Calculated properties

When an In atom (neighbours O at 2.00, 2.04, 2.08 and 2.12 Å; nearest metal Zn at 2.93 Å; 2.39 Å from the defect) at an O vacancy (charge +2; the missing O was bonded to 3 In and 1 Ga; nearest metals In at 2.4 Å, In at 2.4 Å, In at 2.5 Å, Ga at 2.6 Å and Ga at 2.6 Å) in amorphous mixed oxide of indium, gallium and zinc in the atomic proportions 2:3:1 is calculated with r²SCAN (remark: such values missed their lab check, which had only other elements; a learned potential made the glass; includes a lasting rearrangement of the glass), the ¹¹⁵In NMR quadrupolar coupling parameter C_Q is 196 MHz and the EFG asymmetry parameter η is 0.56.
When an In atom (bonded to 6 O; 3.39 Å from the defect) at interstitial H (charge -1; as H on metal; nearest metals Ga at 1.6 Å, Zn at 1.8 Å, Ga at 2.9 Å, Ga at 3.2 Å and In at 3.4 Å) in amorphous mixed oxide of indium, gallium and zinc in the atomic proportions 3:2:1 is calculated with HSE06 on r²SCAN geometries (remark: such values missed their lab check, which had only other elements; a learned potential made the glass; usually not the lowest form at this charge), the ¹¹⁵In NMR quadrupolar coupling parameter C_Q is 149 MHz.
We ran r²SCAN with semicore states on an In atom (bonded to 6 O at 2.05 to 2.56 Å) in amorphous In-Ga mixed oxide with a molar In-to-Ga ratio of 2:1 (quenched sample no. 5, free of defects) (remark: such values missed their lab check, which had only other elements; a learned potential made the glass) and found that its ¹¹⁵In NMR quadrupolar coupling parameter C_Q is 263 MHz.
When an In atom (with a share of the trapped electrons; neighbours O at 2.14, 2.22, 2.24, 2.24 and 2.26 Å; nearest metal Ga at 3.15 Å; 1.98 Å from the defect) at an O vacancy (charge 0; the missing O was bonded to 3 In and 1 Ga; nearest metals Ga at 1.6 Å, In at 2.0 Å, In at 2.3 Å, In at 2.7 Å and Ga at 3.4 Å) in amorphous In-Ga oxide (In:Ga = 3:1) is calculated with LAK on r²SCAN geometries (remark: such values missed their lab check, which had only other elements; a learned potential made the glass; it may ionize in a larger cell; the sign means little, as η is near 1), the ¹¹⁵In NMR quadrupolar coupling parameter C_Q is -98 MHz and the EFG asymmetry parameter η is 0.89.
When an In atom (bonded to 5 O; to 6 O without the defect; 2.43 Å from the defect) at an O vacancy holding two H (charge 0; as two H on metals; the missing O was bonded to 2 In and 1 Zn; nearest metals Zn at 1.9 Å, In at 2.2 Å, In at 2.4 Å, Zn at 3.2 Å and In at 3.4 Å) in amorphous In-Zn mixed oxide with a molar In-to-Zn ratio of 5:1 is calculated with LAK on r²SCAN geometries (remark: such values missed their lab check, which had only other elements; a learned potential made the glass; the structure isn't a minimum in HSE06), the ¹¹⁵In NMR quadrupolar coupling parameter C_Q is -296 MHz.
When an In atom (bonded to 5 O; 3.63 Å from the defect) at interstitial H (charge +1; as a hydroxyl; nearest metals Ga at 2.4 Å, In at 2.6 Å, Ga at 2.6 Å, In at 2.9 Å and In at 2.9 Å) in amorphous mixed oxide of indium, gallium and zinc in the atomic proportions 3:1:1 is calculated with HSE06 on r²SCAN geometries (remark: such values missed their lab check, which had only other elements; a learned potential made the glass), the ¹¹⁵In NMR quadrupolar coupling parameter C_Q is 158 MHz.
When an In atom (bonded to 5 O at 2.08 to 2.20 Å) in amorphous In-Zn mixed oxide with a molar In-to-Zn ratio of 2:1 (quenched sample no. 8, free of defects) is calculated with LAK on r²SCAN geometries (remark: such values missed their lab check, which had only other elements; a learned potential made the glass), the ¹¹⁵In NMR quadrupolar coupling parameter C_Q is 128 MHz.
We ran LAK on r²SCAN geometries on an In atom (with a share of the trapped electrons; neighbours O at 2.09, 2.14, 2.14 and 2.28 Å; nearest metal In at 3.08 Å; 1.81 Å from the defect) at an O vacancy with one H 3.8 Å away (charge -1; as H on metal; the missing O was bonded to 3 In; the metals nearest to the vacant site are In at 1.8 Å, In at 1.9 Å, In at 2.2 Å, In at 3.5 Å and In at 3.5 Å) in amorphous In2O3 (remark: such values missed their lab check, which had only other elements; a learned potential made the glass; it may ionize in a larger cell; metals trap two of the electrons, and in HSE06 such forms are almost never as stable as charge +1) and found that its ¹¹⁵In NMR quadrupolar coupling parameter C_Q is -212 MHz and its EFG asymmetry parameter η is 0.81.